Computed values

- InAsS4 (space group I-4, No. 82), point defect H_i, in the growth that favours it most: r2SCAN+rVV10 with HSE06 band edges (remark: further charges may be stable) formation energy at the VBM for charge state +1 -0.51 eV, formation energy at the VBM for charge state 0 1.23 eV, formation energy at the VBM for charge state -1 2.85 eV
- BaHgSe2 (space group Pmc21, No. 26): r2SCAN+rVV10 formation enthalpy -1.36 eV/atom
- Sb2(SO4)3 (space group P21/c, No. 14), point defect Co_Sb, site 4e at 0.35 0.06 0.78: r2SCAN with HSE06 band edges (remark: further charges may be stable) unpaired electron count at charge +1 5, unpaired electron count at charge 0 4, unpaired electron count at charge -1 3
- Zr2Cr3Mn (space group C2/m), (001) surface, ending in half a plane of Mn over Zr: DFT (r2SCAN) m_loc of the uppermost Mn sites 3.96 μB, m_loc of the uppermost Cr sites 2.87 μB